NaYS2 (space group R-3m, #166), holes; r2SCAN + spin-orbit coupling; Seebeck coefficient at 300 K (doping 1e+18 per cm³) 570 μV/K; Seebeck coefficient at 300 K (doping 1e+19 per cm³) 377 μV/K; Seebeck coefficient at 300 K (doping 1e+20 per cm³) 215 μV/K; Seebeck coefficient at 300 K (doping 1e+21 per cm³) 97 μV/K
C3H9Li2NO7S (space group P-1, #2), holes; HSE06 + spin-orbit coupling (remark: The holes are so heavy that they may hop rather than move in bands, which the calculation assumes); Seebeck coefficient at 900 K (doping 1e+18 per cm³) 875 μV/K; Seebeck coefficient at 900 K (doping 1e+19 per cm³) 677 μV/K; Seebeck coefficient at 900 K (doping 1e+20 per cm³) 479 μV/K; Seebeck coefficient at 900 K (doping 1e+21 per cm³) 281 μV/K
sanmartinite (ZnWO4); r²SCAN; mean on site force constant (Zn) 123 N/m; mean on site force constant (W) 748 N/m; mean on site force constant (O) 259 N/m
VO2 (space group Pbca), at 600 K; r2SCAN+U (remark: These force constants put the top of the spectrum at 813 cm⁻¹, where frozen waves give 856, so the fit is doubtful); frequency below which heat is carried (50%) 103 cm-1; frequency below which heat is carried (90%) 275 cm-1
NiTi2O5 (space group Cmcm, #63); r2SCAN+U; mean linear thermal expansion (200 K) 5.2 ppm/K; mean linear thermal expansion (300 K) 6.8 ppm/K; mean linear thermal expansion (400 K) 7.6 ppm/K; mean linear thermal expansion (500 K) 8.1 ppm/K; mean linear thermal expansion (700 K) 8.5 ppm/K; mean linear thermal expansion (1000 K) 8.8 ppm/K
CaCrTeO6 (space group P-31c, #163); r²SCAN; energy above hull 17 meV/atom; cohesive energy 4.81 eV/atom; density 4.65 g/cm³; formation energy with spin-orbit coupling -2.039 eV/atom
BaY2Te4 (space group Pnma); r2SCAN+rVV10 and r2SCAN; electron Frohlich coupling 1.19; electron polaron binding 26 meV; electron polaron mass 0.56 m_e; hole Frohlich coupling 1.37; hole polaron binding 30 meV; hole polaron mass 0.75 m_e
thallium jarosite (TlFe3(SO4)2(OH)6); r2SCAN+U; rms displacement along one axis at 298 K (Tl) 0.121 Å; rms displacement along one axis at 298 K (Fe) 0.084 Å; rms displacement along one axis at 298 K (H) 0.160 Å; rms displacement along one axis at 298 K (S) 0.084 Å; rms displacement along one axis at 298 K (O) 0.106 Å
Ag8OF6 (space group R-3, #148); r²SCAN; formation energy -0.9 eV per atom
magnesite (MgCO3) (space group R-3c, #167); r²SCAN; highest polar longitudinal frequency 1606 cm-1
CaAl2Si2-type BaMg2As2; r2SCAN + spin-orbit coupling; undoped Seebeck coefficient (900 K) -248 μV/K
BaBi2F12 (space group P1); r2SCAN+rVV10 and r2SCAN (remark: signs depend on the cell's orientation); piezoelectric stress coefficient (e21) 0.05 C/m²; piezoelectric stress coefficient (e22) 0.02 C/m²; piezoelectric stress coefficient (e23) 0.11 C/m²; piezoelectric stress coefficient (e24) -0.23 C/m²; piezoelectric stress coefficient (e25) -0.16 C/m²; piezoelectric stress coefficient (e26) 0.04 C/m²
epsilon-Cu15Si4, at 300 K; r²SCAN; cubic forces at classical thermal displacements percent of harmonic 20; four phonon percent of heat carrying phonons scattering 13; tunnelling percent of conductivity 36
Cu2SiSe3 (space group Cmc2_1, #36), at 300 K; r²SCAN; cubic forces at classical thermal displacements percent of harmonic 21; four phonon percent of heat carrying phonons scattering 13; tunnelling percent of conductivity 2
TiSnO4 (space group I-4m2, #119); r²SCAN; nearest neighbours (Ti–O) 1.97 Å; nearest neighbours (Sn–O) 2.01 Å
BiAl(BO3)2 (space group C2); r²SCAN; highest polar longitudinal frequency 1492 cm-1